gaseous Zn(NMe2)2, name: bis(dimethylamido)zinc / ωB97X-D3(BJ) / Hirshfeld charge on the Zn atom 0.53 e / Hirshfeld charge on each dimethylamido ligand -0.27 e